Computed values

| Compound | Symmetry | Theory | Al 3p electron count per atom (filled states) | Centre of gravity of the occupied Al 3p states with respect to the Fermi energy [eV] |
|---|---|---|---|---|
| Au2GaAl | P21/c | DFT (r2SCAN) | 2.2 | -4.40 |